Relaxed structures from a DFT study of F on C's site next to Si on C's site in SiC (P63mc)

They can include metastable forms and reference structures, such as a clean host or a free molecule. Learned potentials proposed many of the starting structures, and made any amorphous part.

A periodic cell (C198FSi201, charge +1), relaxed in r2SCAN:
400
Lattice="15.3894 0 0 -7.6947 13.3276 0 0 0 20.1543" pbc="T T T"
Si -0.004 10.663 -0.002
C 6.121 10.678 1.84
C 3.083 0.007 1.867
C 6.15 0 1.89
C 9.225 0.003 1.887
C 12.298 0.008 1.878
C 15.371 0.015 1.862
C 1.537 2.666 1.887
C 4.613 2.663 1.89
C 7.69 2.666 1.887
C 10.766 2.669 1.885
C 13.842 2.673 1.883
C -3.082 5.337 1.886
C -0.001 5.33 1.887
C 3.076 5.33 1.887
C 6.151 5.321 1.871
C 9.231 5.323 1.867
C -4.611 8.007 1.873
C -1.539 7.998 1.888
C 1.536 7.997 1.885
C 4.603 8 1.866
C 7.688 7.989 1.856
C -6.162 10.676 1.862
C -3.085 10.663 1.892
C -0.008 10.663 1.889
C 3.064 10.667 1.88
Si 7.653 9.788 2.405
Si -0.01 1.791 2.505
Si 3.075 1.776 2.518
Si 6.152 1.777 2.519
Si 9.228 1.779 2.517
Si 12.303 1.784 2.511
Si -1.543 4.449 2.515
Si 1.538 4.442 2.518
Si 4.614 4.439 2.517
Si 7.692 4.443 2.51
Si 10.77 4.444 2.513
Si -3.075 7.111 2.516
Si 0.001 7.106 2.515
Si 3.072 7.106 2.513
Si 6.13 7.095 2.472
Si 9.252 7.096 2.47
Si -4.622 9.776 2.494
Si -1.542 9.771 2.519
Si 1.53 9.773 2.514
Si 4.597 9.774 2.494
Si -3.082 12.441 2.515
Si -0.006 12.439 2.519
Si 3.066 12.443 2.512
Si 6.138 12.45 2.491
Si -6.165 12.48 2.451
C 9.268 7.095 4.348
C 7.628 9.811 4.267
C -6.18 12.488 4.338
C -0.013 1.794 4.403
C 3.072 1.757 4.422
C 6.153 1.773 4.417
C 9.228 1.78 4.414
C 12.304 1.787 4.407
C 1.543 4.436 4.416
C 4.618 4.433 4.417
C 7.696 4.445 4.411
C 10.773 4.446 4.411
C -1.542 4.453 4.411
C -3.077 7.121 4.414
C 0.005 7.102 4.409
C 3.077 7.104 4.411
C 6.127 7.095 4.358
C -4.659 9.798 4.45
C -1.55 9.769 4.417
C 1.527 9.769 4.41
C 4.591 9.774 4.397
C -3.085 12.433 4.416
C -0.008 12.437 4.416
C 3.065 12.442 4.411
C 6.133 12.454 4.395
Si 9.146 10.708 4.707
Si 7.696 8.007 4.781
Si 9.222 0.004 5.039
Si 12.288 0.017 5.03
Si 15.355 0.031 5.005
Si 1.538 2.659 5.038
Si 4.612 2.653 5.04
Si 7.691 2.666 5.039
Si 10.767 2.671 5.036
Si 13.839 2.681 5.031
Si -3.08 5.338 5.039
Si 0.005 5.326 5.036
Si 3.082 5.326 5.039
Si 6.158 5.329 5.034
Si 9.236 5.33 5.033
Si -1.526 7.99 5.037
Si 1.539 7.992 5.035
Si 4.61 7.998 5.029
Si -0.005 10.66 5.04
Si 3.055 10.666 5.032
Si 6.102 10.681 4.997
Si -4.627 13.301 5.038
Si -1.543 13.325 5.041
Si -4.617 7.995 5.051
Si -3.073 10.668 5.055
F 8.626 11.033 6.4
C 9.22 0.004 6.929
C 12.276 0.036 6.923
C 15.337 0.054 6.914
C 1.543 2.636 6.928
C 4.598 2.621 6.929
C -1.547 2.687 6.922
C 7.692 2.663 6.93
C 10.775 2.664 6.926
C -3.063 5.329 6.93
C 0.018 5.313 6.927
C 3.087 5.32 6.93
C 6.147 5.306 6.93
C 9.276 5.291 6.93
C -4.481 7.974 6.941
C -1.469 7.969 6.925
C 1.542 7.986 6.924
C 4.569 8 6.926
Si 7.853 8.182 6.938
C -2.99 10.627 6.938
C 0.017 10.654 6.93
C 3.047 10.666 6.925
C 6.034 10.742 6.907
C -4.668 13.199 6.939
C -1.544 13.315 6.932
Si 4.593 0.834 7.566
Si 1.532 0.858 7.568
Si 7.684 0.889 7.562
Si 10.75 0.905 7.56
Si 13.805 0.937 7.56
Si 0.008 3.543 7.559
Si 3.077 3.538 7.56
Si 6.14 3.525 7.562
Si 9.248 3.535 7.561
Si 12.308 3.562 7.56
Si 7.728 6.077 7.632
Si -1.513 6.201 7.562
Si 1.549 6.209 7.56
Si 4.621 6.22 7.569
Si 10.799 6.212 7.58
Si -2.963 8.848 7.565
Si 0.03 8.877 7.563
Si 3.048 8.883 7.56
Si 5.973 9.007 7.637
Si -1.499 11.545 7.57
Si 1.527 11.556 7.562
Si 4.53 11.606 7.559
Si 7.439 11.691 7.572
Si 9.677 9.136 7.746
Si -4.517 11.395 7.682
C 7.711 11.537 9.41
C 1.547 0.877 9.459
C 4.617 0.88 9.459
C 7.693 0.888 9.457
C 10.768 0.893 9.456
C 13.848 0.89 9.454
C 0.005 3.546 9.455
C 3.081 3.548 9.455
C 6.153 3.548 9.457
C 9.238 3.551 9.459
C 12.314 3.553 9.457
C -1.527 6.212 9.458
C 1.547 6.215 9.456
C 4.625 6.221 9.464
C 7.703 6.188 9.51
C 10.782 6.217 9.474
C -3.047 8.878 9.467
C 0.014 8.882 9.46
C 3.077 8.886 9.458
C 6.126 8.905 9.511
C -1.521 11.547 9.465
C -4.572 11.555 9.54
C 1.542 11.553 9.457
C 4.609 11.563 9.455
C 9.302 8.893 9.569
Si 0.006 0.011 10.078
Si 3.093 0.006 10.108
Si 9.232 0.002 10.082
Si 12.304 0.009 10.086
Si -1.537 2.669 10.083
Si 1.544 2.662 10.081
Si 4.618 2.66 10.081
Si 7.696 2.664 10.082
Si 10.774 2.666 10.085
Si -3.067 5.326 10.088
Si 0.01 5.325 10.082
Si 3.083 5.327 10.082
Si 6.154 5.319 10.102
Si 9.248 5.319 10.108
Si -4.571 7.981 10.137
Si -1.515 7.986 10.092
Si 1.545 7.991 10.086
Si 4.603 7.994 10.107
Si 7.706 7.995 10.078
Si -6.123 10.669 10.129
Si -3.039 10.651 10.119
Si 0.013 10.658 10.088
Si 3.074 10.663 10.084
Si 6.14 10.668 10.1
Si -1.534 13.324 10.085
C 3.081 0.005 11.987
C 9.235 0 11.969
C 12.312 0.003 11.97
C -1.536 2.665 11.968
C 1.543 2.662 11.968
C 4.619 2.663 11.969
C 7.697 2.665 11.97
C 10.776 2.666 11.971
C -3.068 5.328 11.976
C 0.007 5.327 11.97
C 3.082 5.327 11.97
C 6.155 5.326 11.982
C 9.244 5.327 11.987
C -4.593 7.988 12.007
C -1.526 7.99 11.979
C 1.545 7.992 11.973
C 4.614 7.993 11.985
C 7.7 7.998 11.971
C -6.158 10.676 11.997
C -3.062 10.655 11.994
C 0.007 10.659 11.974
C 3.081 10.662 11.97
C 6.161 10.674 11.976
C -7.693 13.324 11.962
C -1.536 13.326 11.972
Si 0.003 1.778 12.597
Si 3.082 1.78 12.608
Si 6.158 1.776 12.601
Si 9.236 1.777 12.601
Si 12.313 1.78 12.601
Si -1.532 4.44 12.603
Si 1.543 4.439 12.6
Si 4.617 4.439 12.605
Si 7.698 4.44 12.606
Si 10.782 4.441 12.61
Si -3.06 7.1 12.621
Si 0.009 7.102 12.605
Si 3.079 7.102 12.608
Si 6.159 7.106 12.604
Si 9.241 7.106 12.609
Si -4.608 9.772 12.616
Si -1.525 9.766 12.615
Si 1.544 9.77 12.603
Si 4.617 9.774 12.602
Si 7.696 9.774 12.608
Si -6.153 12.448 12.616
Si -3.072 12.439 12.61
Si 0.003 12.437 12.602
Si 3.078 12.44 12.6
Si 6.155 12.447 12.605
C 0.001 1.777 14.491
C 3.08 1.78 14.498
C 6.157 1.776 14.495
C 9.235 1.777 14.494
C 12.313 1.779 14.493
C -1.535 4.442 14.496
C 1.541 4.441 14.494
C 4.617 4.441 14.497
C 7.697 4.441 14.498
C 10.778 4.442 14.5
C -3.069 7.105 14.508
C 0.005 7.105 14.498
C 3.078 7.105 14.499
C 6.158 7.107 14.496
C 9.236 7.108 14.5
C -4.615 9.775 14.503
C -1.533 9.77 14.504
C 1.541 9.771 14.496
C 4.618 9.775 14.493
C 7.694 9.774 14.498
C -6.156 12.445 14.503
C -3.076 12.439 14.5
C 0.001 12.438 14.496
C 3.078 12.44 14.492
C 6.156 12.443 14.495
Si -0.001 0.004 15.119
Si 3.08 0.003 15.12
Si 6.158 0 15.119
Si 9.234 0.001 15.116
Si 12.31 0.003 15.114
Si -1.538 2.666 15.116
Si 1.54 2.666 15.117
Si 4.618 2.666 15.119
Si 7.696 2.665 15.117
Si 10.774 2.666 15.118
Si -3.073 5.328 15.124
Si 0.003 5.329 15.119
Si 3.078 5.329 15.119
Si 6.156 5.329 15.116
Si 9.237 5.33 15.118
Si -4.612 7.995 15.12
Si -1.532 7.993 15.125
Si 1.541 7.995 15.12
Si 4.617 7.996 15.115
Si 7.696 7.996 15.117
Si -6.156 10.664 15.118
Si -3.073 10.662 15.12
Si 0.003 10.661 15.121
Si 3.077 10.663 15.114
Si 6.155 10.665 15.115
C -0.003 0.004 17.004
C 3.078 0.002 17.005
C 6.156 0 17.006
C 9.232 0.001 17.004
C 12.308 0.004 16.999
C -1.54 2.668 17.003
C 1.538 2.667 17.004
C 4.616 2.666 17.005
C 7.694 2.665 17.004
C 10.772 2.666 17.004
C -3.076 5.331 17.009
C 0 5.331 17.007
C 3.076 5.33 17.006
C 6.154 5.33 17.002
C 9.235 5.33 17.004
C -4.615 7.997 17.006
C -1.536 7.996 17.01
C 1.538 7.996 17.006
C 4.614 7.997 17.001
C 7.694 7.997 17.002
C -6.157 10.664 17.003
C -3.076 10.663 17.006
C -0.001 10.663 17.008
C 3.074 10.663 17
C 6.152 10.665 17
Si 1.538 0.891 17.63
Si 4.619 0.891 17.632
Si 7.693 0.889 17.635
Si 10.769 0.89 17.632
Si 13.845 0.892 17.628
Si -0.001 3.555 17.634
Si 3.077 3.554 17.634
Si 6.155 3.553 17.632
Si 9.232 3.553 17.631
Si 12.31 3.555 17.635
Si -1.538 6.219 17.638
Si 1.539 6.22 17.636
Si 4.615 6.219 17.63
Si 7.693 6.217 17.626
Si 10.773 6.22 17.633
Si -3.075 8.886 17.633
Si 0.001 8.886 17.637
Si 3.075 8.887 17.629
Si 6.152 8.886 17.624
Si 9.234 8.886 17.626
Si -4.615 11.553 17.628
Si -1.539 11.552 17.636
Si 1.536 11.553 17.633
Si 4.609 11.555 17.623
Si 7.692 11.554 17.625
C 1.536 0.891 19.524
C 4.618 0.891 19.525
C 7.69 0.889 19.53
C 10.765 0.892 19.527
C 13.84 0.894 19.521
C -0.003 3.555 19.53
C 3.076 3.554 19.53
C 6.152 3.551 19.525
C 9.23 3.552 19.524
C 12.306 3.557 19.529
C -1.54 6.22 19.532
C 1.537 6.22 19.531
C 4.614 6.219 19.524
C 7.691 6.215 19.517
C 10.771 6.222 19.528
C -3.076 8.888 19.526
C -0.002 8.887 19.532
C 3.071 8.889 19.522
C 6.15 8.887 19.515
C 9.232 8.887 19.52
C -4.616 11.554 19.521
C -1.543 11.552 19.533
C 1.531 11.554 19.529
C 4.602 11.559 19.513
C 7.688 11.555 19.518
Si 3.081 0.006 20.135
Si 12.301 0.005 20.142
Si 15.378 0.009 20.13
Si 1.537 2.667 20.149
Si 10.767 2.668 20.149
Si 13.845 2.67 20.147
Si 6.152 5.326 20.139
Si 9.23 5.326 20.137
Si -4.614 8.002 20.137
Si 1.537 7.997 20.15
Si 4.608 7.999 20.135
Si 7.689 7.991 20.123
Si -6.156 10.668 20.122
Si -3.08 10.663 20.147
Si 3.068 10.666 20.143
Si 6.136 10.671 20.116
Si 6.153 0.002 20.152
Si 9.228 0.002 20.151
Si 4.614 2.666 20.151
Si 7.691 2.665 20.15
Si -3.08 5.334 20.151
Si -0.001 5.331 20.152
Si 3.076 5.331 20.15
Si -1.539 7.997 20.151

A periodic cell (C198FSi201, net moment 1 μB), relaxed in r2SCAN:
400
Lattice="15.3894 0 0 -7.6947 13.3276 0 0 0 20.1543" pbc="T T T"
Si 9.232 0.001 -0.002
Si 0.002 5.33 0
Si 3.079 5.33 -0.001
C 3.096 0.011 1.846
C 15.371 0.016 1.845
C 7.693 7.979 1.838
C -6.152 10.672 1.844
C 6.123 10.678 1.825
C 6.157 -0.001 1.884
C 9.231 0 1.887
C 12.304 0.004 1.879
C -1.542 2.669 1.884
C 1.541 2.663 1.887
C 4.618 2.663 1.888
C 7.695 2.664 1.886
C 10.771 2.665 1.885
C -3.077 5.331 1.884
C 0.003 5.328 1.888
C 3.08 5.328 1.888
C 6.155 5.319 1.869
C 9.236 5.319 1.863
C -4.603 7.994 1.851
C -1.534 7.995 1.884
C 1.54 7.995 1.886
C 4.609 8 1.868
C -3.069 10.663 1.869
C 0 10.662 1.887
C 3.071 10.664 1.883
Si 7.652 9.779 2.378
Si -6.157 12.491 2.419
Si -0.005 1.782 2.511
Si 3.081 1.774 2.516
Si 6.157 1.775 2.519
Si 9.233 1.777 2.518
Si 12.309 1.779 2.515
Si -1.538 4.444 2.518
Si 1.542 4.439 2.521
Si 4.619 4.437 2.518
Si 7.697 4.441 2.51
Si 10.775 4.44 2.513
Si -3.071 7.106 2.513
Si 0.005 7.104 2.517
Si 3.078 7.106 2.516
Si 6.137 7.094 2.472
Si 9.257 7.094 2.462
Si -4.597 9.763 2.461
Si -1.535 9.77 2.515
Si 1.538 9.772 2.517
Si 4.609 9.775 2.502
Si -3.077 12.439 2.505
Si 0 12.438 2.519
Si 3.074 12.44 2.516
Si 6.148 12.444 2.492
C 7.638 9.798 4.216
C 9.273 7.091 4.338
C -6.162 12.5 4.273
C -0.004 1.777 4.411
C 3.079 1.756 4.419
C 6.157 1.771 4.414
C 9.234 1.777 4.414
C 12.311 1.78 4.409
C -1.536 4.444 4.413
C 1.546 4.432 4.417
C 4.622 4.433 4.416
C 7.7 4.443 4.409
C 10.778 4.441 4.409
C -3.072 7.114 4.409
C 0.009 7.1 4.41
C 3.083 7.104 4.413
C 6.135 7.094 4.357
C -4.622 9.778 4.373
C -1.541 9.768 4.411
C 1.538 9.769 4.412
C 4.612 9.776 4.406
C -3.079 12.431 4.404
C -0.001 12.435 4.415
C 3.074 12.44 4.413
C 6.148 12.446 4.393
Si 9.185 10.697 4.585
Si 7.706 8.015 4.776
Si 9.23 0 5.039
Si 12.305 0.007 5.035
Si -1.54 2.668 5.037
Si 1.542 2.651 5.042
Si 4.615 2.651 5.04
Si 7.695 2.664 5.038
Si 10.774 2.666 5.037
Si -3.075 5.334 5.039
Si 0.008 5.323 5.038
Si 3.085 5.325 5.041
Si 6.163 5.33 5.034
Si 9.241 5.33 5.031
Si -4.614 8.001 5.037
Si -1.526 7.989 5.036
Si 1.543 7.991 5.037
Si 4.621 8 5.034
Si -3.076 10.664 5.04
Si 0 10.658 5.04
Si 3.073 10.663 5.039
Si 6.145 10.675 5.014
Si -4.628 13.294 5.028
Si -1.541 13.322 5.038
Si 7.686 13.326 5.017
F 8.901 10.91 6.164
C 9.226 0.002 6.929
C 12.29 0.027 6.925
C 15.367 0.003 6.925
C 1.545 2.632 6.932
C 4.6 2.62 6.929
C -1.538 2.67 6.927
C 7.694 2.66 6.928
C 10.78 2.657 6.926
C -3.063 5.325 6.93
C 0.017 5.312 6.928
C 3.088 5.319 6.931
C 6.148 5.306 6.93
C 9.277 5.287 6.927
C -4.502 7.984 6.93
C -1.48 7.974 6.924
C 1.54 7.987 6.926
C 4.571 7.999 6.93
Si 7.862 8.191 6.938
C -3.018 10.637 6.925
C 0.015 10.655 6.929
C 3.064 10.665 6.929
C 6.094 10.739 6.925
C -4.665 13.196 6.935
C -1.544 13.315 6.928
Si 1.532 0.841 7.568
Si 4.585 0.827 7.559
Si 7.685 0.885 7.559
Si 10.763 0.897 7.559
Si 13.837 0.9 7.559
Si 0.009 3.537 7.559
Si 3.076 3.535 7.559
Si 6.14 3.525 7.559
Si 9.251 3.533 7.558
Si 12.315 3.554 7.559
Si 7.731 6.086 7.625
Si -1.518 6.204 7.559
Si 1.548 6.209 7.559
Si 4.622 6.221 7.568
Si 10.794 6.222 7.57
Si -2.988 8.859 7.555
Si 0.023 8.878 7.56
Si 3.051 8.883 7.56
Si 5.983 9.008 7.644
Si -1.518 11.543 7.559
Si 1.535 11.553 7.56
Si 4.577 11.596 7.56
Si -4.586 11.376 7.691
Si 7.55 11.629 7.706
Si 9.656 9.188 7.762
C 1.532 0.875 9.469
C 4.609 0.88 9.456
C 7.689 0.888 9.455
C 10.766 0.893 9.457
C 13.842 0.899 9.459
C 0.002 3.55 9.456
C 3.077 3.549 9.456
C 6.151 3.549 9.456
C 9.236 3.553 9.457
C 12.31 3.558 9.457
C -1.532 6.216 9.457
C 1.543 6.217 9.456
C 4.622 6.224 9.465
C 7.699 6.194 9.508
C 10.775 6.227 9.47
C -3.059 8.884 9.463
C 0.007 8.883 9.458
C 3.071 8.887 9.46
C 6.119 8.918 9.525
C -1.536 11.547 9.459
C 1.534 11.553 9.457
C 4.597 11.563 9.462
C 9.283 8.91 9.584
C -4.598 11.56 9.553
C 7.648 11.574 9.565
Si 3.079 0.007 10.11
Si 9.229 0.002 10.078
Si 12.304 0.009 10.085
Si 15.37 0.024 10.124
Si -1.542 2.672 10.081
Si 1.538 2.66 10.081
Si 4.614 2.659 10.077
Si 7.694 2.665 10.077
Si 10.772 2.667 10.081
Si -3.074 5.333 10.082
Si 0.005 5.327 10.079
Si 3.08 5.328 10.079
Si 6.152 5.322 10.098
Si 9.243 5.325 10.102
Si -4.587 7.995 10.132
Si -1.526 7.992 10.086
Si 1.54 7.993 10.083
Si 4.601 7.999 10.109
Si 7.698 8.006 10.081
Si -3.061 10.656 10.114
Si 0.001 10.66 10.082
Si 3.068 10.665 10.083
Si 6.115 10.683 10.147
Si -1.542 13.324 10.079
Si -6.159 10.688 10.157
C -0.003 0.016 12.002
C 3.076 0.009 11.993
C 6.154 -0.001 11.969
C 9.231 0.001 11.968
C 12.309 0.005 11.974
C -1.539 2.67 11.972
C 1.539 2.667 11.972
C 4.616 2.664 11.968
C 7.694 2.666 11.967
C 10.773 2.668 11.97
C -3.073 5.332 11.973
C 0.003 5.33 11.969
C 3.078 5.329 11.97
C 6.151 5.328 11.982
C 9.241 5.329 11.984
C -4.598 7.992 12.008
C -1.532 7.993 11.976
C 1.54 7.994 11.972
C 4.607 7.993 11.99
C 7.693 8 11.978
C -6.162 10.677 12.027
C -3.069 10.657 11.995
C 0 10.66 11.971
C 3.074 10.662 11.973
C 6.14 10.668 12.017
Si -0.001 1.789 12.613
Si 3.078 1.782 12.608
Si 6.155 1.777 12.597
Si 9.233 1.778 12.597
Si 12.311 1.781 12.601
Si -1.537 4.444 12.601
Si 1.54 4.442 12.599
Si 4.614 4.44 12.602
Si 7.696 4.442 12.602
Si 10.778 4.443 12.605
Si -3.066 7.103 12.617
Si 0.004 7.105 12.602
Si 3.074 7.103 12.608
Si 6.154 7.108 12.606
Si 9.236 7.109 12.608
Si -4.614 9.775 12.622
Si -1.532 9.769 12.611
Si 1.537 9.772 12.601
Si 4.606 9.771 12.619
Si 7.687 9.775 12.622
Si -3.078 12.441 12.608
Si -0.001 12.438 12.598
Si 3.075 12.441 12.599
Si 6.151 12.449 12.619
Si -6.158 12.454 12.629
C -0.001 1.786 14.504
C 3.077 1.783 14.5
C 6.155 1.778 14.492
C 9.234 1.778 14.492
C 12.312 1.781 14.494
C -1.537 4.445 14.495
C 1.539 4.444 14.495
C 4.614 4.442 14.495
C 7.695 4.442 14.495
C 10.777 4.443 14.498
C -3.071 7.105 14.506
C 0.002 7.106 14.496
C 3.074 7.105 14.5
C 6.154 7.108 14.498
C 9.234 7.109 14.5
C -4.615 9.775 14.509
C -1.535 9.771 14.502
C 1.537 9.772 14.495
C 4.609 9.772 14.507
C 7.691 9.774 14.509
C -6.157 12.448 14.514
C -3.077 12.441 14.5
C 0 12.438 14.493
C 3.076 12.44 14.494
C 6.153 12.445 14.507
Si -0.003 0.008 15.123
Si 3.079 0.006 15.121
Si 6.157 0.001 15.115
Si 9.232 0.001 15.114
Si 12.307 0.005 15.116
Si -1.54 2.671 15.119
Si 1.539 2.671 15.121
Si 4.617 2.667 15.117
Si 7.694 2.665 15.114
Si 10.773 2.666 15.116
Si -3.074 5.33 15.121
Si 0.001 5.331 15.118
Si 3.076 5.329 15.119
Si 6.154 5.33 15.114
Si 9.235 5.33 15.114
Si -4.614 7.995 15.119
Si -1.534 7.994 15.122
Si 1.538 7.995 15.119
Si 4.613 7.994 15.119
Si 7.693 7.995 15.118
Si -6.157 10.665 15.12
Si -3.074 10.663 15.119
Si 0.001 10.662 15.118
Si 3.072 10.663 15.118
Si 6.15 10.664 15.12
C -0.003 0.006 17.006
C 3.08 0.004 17.005
C 6.158 0.001 17.002
C 9.232 0.001 17.003
C 12.306 0.005 17
C -1.541 2.67 17.005
C 1.539 2.669 17.007
C 4.617 2.667 17.003
C 7.694 2.664 17.001
C 10.772 2.666 17.003
C -3.076 5.33 17.007
C 0.001 5.331 17.007
C 3.077 5.33 17.006
C 6.154 5.329 17.001
C 9.235 5.329 17
C -4.614 7.995 17.003
C -1.535 7.995 17.007
C 1.538 7.996 17.006
C 4.613 7.995 17.004
C 7.693 7.994 17.002
C -6.156 10.664 17.003
C -3.074 10.663 17.003
C 0.001 10.663 17.005
C 3.072 10.663 17.002
C 6.15 10.665 17.003
Si 1.539 0.893 17.629
Si 4.622 0.892 17.628
Si 7.695 0.889 17.633
Si 10.769 0.89 17.633
Si 13.844 0.893 17.628
Si 0 3.555 17.636
Si 3.079 3.554 17.636
Si 6.156 3.552 17.631
Si 9.233 3.551 17.629
Si 12.31 3.555 17.635
Si -1.537 6.219 17.636
Si 1.539 6.219 17.636
Si 4.616 6.218 17.632
Si 7.694 6.214 17.623
Si 10.774 6.217 17.629
Si -3.074 8.885 17.628
Si 0.001 8.886 17.636
Si 3.075 8.887 17.631
Si 6.152 8.884 17.623
Si 9.234 8.884 17.622
Si -4.613 11.553 17.623
Si -1.536 11.553 17.631
Si 1.537 11.553 17.634
Si 4.608 11.556 17.623
Si 7.692 11.554 17.623
C 1.539 0.891 19.52
C 4.625 0.893 19.518
C 7.695 0.889 19.528
C 10.767 0.891 19.527
C 13.84 0.895 19.517
C 6.156 3.55 19.524
C 9.233 3.549 19.521
C 0 3.554 19.531
C 3.079 3.553 19.531
C 12.309 3.555 19.529
C -1.537 6.219 19.531
C 1.54 6.219 19.531
C 4.616 6.218 19.525
C 7.694 6.209 19.511
C 10.774 6.216 19.52
C -3.072 8.886 19.519
C 0.002 8.886 19.53
C 3.074 8.888 19.524
C 6.152 8.885 19.512
C 9.235 8.883 19.511
C -4.61 11.554 19.512
C -1.535 11.553 19.525
C 1.535 11.553 19.529
C 4.602 11.559 19.51
C 7.69 11.554 19.512
Si 3.088 0.008 20.124
Si 6.158 0.001 20.149
Si 12.304 0.004 20.143
Si 15.378 0.009 20.122
Si 7.695 2.664 20.15
Si 13.848 2.668 20.15
Si -3.077 5.331 20.15
Si 6.156 5.324 20.139
Si 9.234 5.323 20.135
Si -4.61 7.995 20.125
Si -1.536 7.996 20.15
Si 4.612 7.998 20.137
Si 7.693 7.985 20.115
Si -6.151 10.666 20.113
Si -3.072 10.664 20.135
Si 3.073 10.665 20.146
Si 6.137 10.671 20.11
Si 1.54 2.665 20.151
Si 4.618 2.665 20.151
Si 10.77 2.665 20.15
Si 1.539 7.997 20.152
Si 0 10.663 20.152
